Crystal, Space group, Case, Method, Remark, Result
h-BN, P63/mmc, "nitrogen antisite on the boron site complexed with aluminum incorporated on the boron sublattice (N_B–Al_B), at the measured lattice, charge +1, spin 1/2, about C1 symmetry, nucleus: N with 3 B at 1.42 to 1.45 Å, 2.89 Å from the atom with the most spin", DD-PBE0 on HSE06 geometries, -, ¹⁴N Fermi contact hyperfine constant 1.21 MHz; nitrogen-14 anisotropic hyperfine parameter (A∥ − a)/2 1.61 MHz; ¹⁴N NQCC -0.21 MHz; atomic spin population (Voronoi partitioning) 0.029 electrons
GaN, -, "vacant nitrogen site complexed with indium incorporated on the gallium sublattice (Va_N–In_Ga), charge 0, spin 1/2, about Cs symmetry, nucleus: N with 4 Ga at 1.94 to 1.96 Å, 1.95 Å from the atom with the most spin, mean of 2 alike", r²SCAN on HSE06 geometries, in a test radical the isotropic part was over 25% off the all-electron value, ¹⁴N Fermi contact hyperfine constant 10.3 MHz; nitrogen-14 anisotropic hyperfine parameter (A∥ − a)/2 1.16 MHz
AlN, -, "zinc incorporated on the aluminum sublattice complexed with yttrium incorporated on the aluminum sublattice (Zn_Al–Y_Al), charge 0, spin 1/2, about Cs symmetry, nucleus: N with 4 Al at 1.89 to 1.90 Å, 2.99 Å from the atom with the most spin, mean of 2 alike", r²SCAN on HSE06 geometries, in a test radical the isotropic part was over 25% off the all-electron value, ¹⁴N Fermi contact hyperfine constant 1.93 MHz; nitrogen-14 anisotropic hyperfine parameter (A∥ − a)/2 1.29 MHz
monoclinic HfO2, P21/c, "N on O's site next to Ti on Hf's site, charge +2, spin 1/2, on the O site with 3 Hf at a mean 2.08 Å, about C1 symmetry, nucleus: N with 1 O at 1.37 Å, 1 Ti at 2.01 Å and 1 Hf at 2.34 Å, part of the defect and with the most spin", DD-PBE0 on HSE06 geometries, -, ¹⁴N Fermi contact hyperfine constant 32.4 MHz; nitrogen-14 anisotropic hyperfine parameter (A∥ − a)/2 40.3 MHz; ¹⁴N NQCC -5.78 MHz; atomic spin population (Voronoi partitioning) 0.785 electrons